DFT results

DFT-r2SCAN gives a-Ta₀.₈Si₀.₂O₁.₄₆N₀.₆₃ on a Si substrate (remark: a learned potential made the glass; this method failed its lab check) a density of the dielectric of 6.571 g cm⁻³ and an ion-clamped dielectric constant of the insulator of 4.397.

DFT-r2SCAN predicts that a-In₀.₇Ca₀.₃O₁.₃₅ on a 4H-SiC substrate (remark: a learned potential made the glass) has a density of the dielectric of 5.489 g cm⁻³ and an ion-clamped dielectric constant of the insulator of 4.006.